Calculated properties

HSEsol run on C49 titanium disilicide finished: formation energy per atom = -0.65 eV per atom [experimental value: TiSi2 (Fddd): formation enthalpy -42.9 kcal/mol (298 K)]
DFT (r2SCAN) run on hexagonal calcium metaantimonate (CaSb2O6) (P63/mcm), (10-12) surface finished: E_surf = 1.05 J/m²